Computed values

Within DFT (r2SCAN), a neutral Ga monovacancy (site 3 of 3) in As6Ga3In4P (P1) (28-site supercell) is found to have a mean outward shift of the defect site's first shell of neighbours of -0.180 Å and a largest shift of a host atom of 0.249 Å.
W substituting for Mo (site 2 of 3) in Mo6NbTi (P4/mmm) (on 1 of 24 sublattice sites) was studied in GAM, where its density of states within about 0.4 eV of the Fermi level equals 0.682 states/eV per atom.
Within DFT (r2SCAN), Cl substituting for Se (next to 2 Ac, 3 Rb and 1 Y) in AcRb2Se4Y (P2/m) (on 1 of 16 sublattice sites) is found to have a lattice constant a of 7.641 Å, a lattice constant b of 4.387 Å, a lattice constant c of 8.368 Å, a mean distance from the doped site to its 6 nearest neighbours of 3.299 Å and a change in volume per atom of -0.959 %.
Within DFT (LDA), the AgF4Sc (010) surface (P21/c) (10.3 Å thick film) is found to have an ionization potential of 6.84 eV.
Sn substituting for Al (site 2 of 2) in Al2As3B3Sb2 (C2) (on 1 of 10 sublattice sites) was studied in DFT (r2SCAN), where its density of states within about 0.4 eV of the Fermi level equals 0.185 states/eV per atom.
ordered CaGa1.5Al0.5 (Cm) was studied in OFR2, where its density of states within about 0.2 eV of the Fermi level equals 0.320 states/eV per atom.
Within HSE12s, a neutral C monovacancy (site 2 of 3) in C3Ge4Si5 (P3m1) (36-site supercell) is found to have a density of states within about 0.4 eV of the Fermi level of 0.196 states/eV per atom.
Rh3V (Pm-3m) was studied in DFT-PBEsol, where its lattice constant a equals 3.755 Å. Measurements on it find a = 3.795 Å (L1_2).
As2F12Zn (P-1) was studied in PET-MAD-S 1.6+D3(BJ) (machine-learned potential), where its volume equals 12.0 Å³ per atom.
Within r2SCAN+D3(BJ), Cl substituting for S (site 3 of 3) in ordered Hf0.5Zr0.5S1.5Te0.5 (P-3m1) (on 1 of 18 sublattice sites) is found to have a substitution energy of -0.04 eV.
Within vdW-DF2, the Br4F2Rb2Ta (110) surface (C2/m) (11.9 Å thick film) is found to have a work function of 3.66 eV.
ordered Si0.5Sn0.5 (Fmmm) was studied in DFT (r2SCAN), where its lattice constant a equals 4.170 Å, its lattice constant b equals 9.961 Å, its lattice constant c equals 10.98 Å, its density equals 4.277 g/cm³, its mean distance to the nearest neighbour equals 2.524 Å and its shortest distance between two atoms other than H equals 2.423 Å.
Within rVV10, Nb2PdS6 (C2/m) is found to have a formation energy of -0.94 eV per atom.
Within r2SCAN+rVV10, a two-dimensional (2D) nanosheet of Bi2Ge2S5 (P-3m1) (1-layer) is found to have a computed smallest direct gap of 0.939 eV.
A neutral Ca monovacancy (13-fold site) in Ca2Pd3Sn2 (R3m) (28-site supercell) was studied in hybrid DFT (HSE06) (remark: doubtful: the cell, or its vacuum, may be too small for this result), where its density of states within about 0.4 eV of the Fermi level equals 0.423 states/eV per atom.
F18Ga3Nb2V (P-1) was studied in B3LYP, where its computed band gap equals 1.80 eV.